AlAs (F-43m) with Be on 1.56% of the Al sites (3.4×10²⁰ cm⁻³), periodic array of neutral dopants, at the undoped r2SCAN lattice, site symmetry -43m; DFT (r2SCAN) (remark: not checked against measurements); average first-shell distance around beryllium: 2.313 Å; displacement Δr of Be relative to the host lattice site: 0.00 Å; mean nearest-neighbour distance at the substitution site in the pristine host: 2.459 Å